Simulation summary

At the RPBE//rev-vdW-DF2 level, dissociation of adsorbed Si₂ into 2 adsorbed Si atoms on Ru(0001) (remark: an adsorbate's atoms are at most weakly bonded to each other) shows an activation energy from the adsorbed reactant of 0.29 eV. At the RPBE//rev-vdW-DF2 level, *Mo(NH)F₆ → *Mo(HF)NF₅ on β-Mo₂N(001) (Mo/N termination) (remark: a reactant or product has no intact minimum; further bonds break past the saddle) shows an activation energy from the adsorbed reactant of 0.81 eV. According to r2SCAN+rVV10//rev-vdW-DF2, the dissociation of adsorbed CH₃OH into adsorbed CH₂OH and H on Mo(110) (remark: the same calculation in rev-vdW-DF2 missed its lab check) has an activation energy from the adsorbed reactant of 0.72 eV and an Ea,app (from the gas-phase reactant) of -0.25 eV. According to r2SCAN+rVV10//rev-vdW-DF2, the reaction Ir(EtCp)(CO)* → Ir(EtCp)* + CO* on Ir(111) (remark: the same calculation in rev-vdW-DF2 missed its lab check) has an activation energy from the adsorbed reactant of 0.04 eV. According to rev-vdW-DF2, the reaction star-C4* → CCC* + C* on Ni/Si-terminated NiSi(111) (star-C4: three bare carbon atoms around a fourth) (remark: this method missed its lab check; the surface itself rearranges) has an activation energy from the adsorbed reactant of 1.32 eV. According to r2SCAN+rVV10//rev-vdW-DF2, CH₃CH₂CH* → CH₃CH₂C* + H* on Si-terminated TiSi(210) (b < c < a) (remark: the same calculation in rev-vdW-DF2 missed its lab check) has an activation energy from the adsorbed reactant of 1.00 eV. According to optB88-vdW//rev-vdW-DF2, the surface reaction Al(CH₃CH(CH₂)CH₃)(Cp)(ads) → Al(Cp)(ads) + CH₃CH(CH₂)CH₃(ads) on CoAl(110) with Al/Co termination (remark: the same calculation in rev-vdW-DF2 missed its lab check; the program warned about an electronic state; a much lower path may exist) has an activation energy from the adsorbed reactant of 1.37 eV. At the r2SCAN+rVV10//rev-vdW-DF2 level, the reaction Cu(acac)2* → Cu(acac)* + acac* on Al-terminated θ-CuAl2(001) precovered with 5.5 CH3 per nm² (1.83 nm² cell, acac: acetylacetonate) (remark: the same calculation in rev-vdW-DF2 missed its lab check on clean surfaces' barriers; a bond is so stretched that an adsorbate may be little more than its pieces; the layer rearranges into a higher form than its reference, and a lower one may exist; the saddle has no imaginary mode on a rigid slab; the surface itself rearranges) shows an activation energy from the adsorbed reactant of 0.48 eV. At the optB88-vdW//rev-vdW-DF2 level, Al(C₂H₅)(CH₃)(ads) → Al(C₂H₅)(ads) + CH₃(ads) on Al₃Ta(110) with Al termination (remark: the same calculation in rev-vdW-DF2 missed its lab check; the saddle has no imaginary mode on a rigid slab) shows an activation energy from the adsorbed reactant of 0.36 eV. At the rev-vdW-DF2 level, the reaction CH3NH2* → CH2NH2* + H* on Sc/Si-terminated ScSi(010) (axes c < a < b) (remark: this method missed its lab check; the program warned about an electronic state) shows an activation energy from the adsorbed reactant of 1.18 eV. At the optB88-vdW//rev-vdW-DF2 level, the reaction IrH(PF3)3* → IrH(PF3)2* + PF3* on Al/Ir-terminated IrAl(110) (remark: the same calculation in rev-vdW-DF2 missed its lab check; the barrier may be too low, as DFT didn't follow the whole path) shows an activation energy from the adsorbed reactant of 0.72 eV. At the optB88-vdW//rev-vdW-DF2 level, the reaction CH3CH2CH3* → CH3CHCH3* + H* on Co/Si-terminated CoSi(100) (remark: the same calculation in rev-vdW-DF2 missed its lab check) shows an activation energy from the adsorbed reactant of 0.78 eV and an Ea,app (from the gas-phase reactant) of 0.24 eV.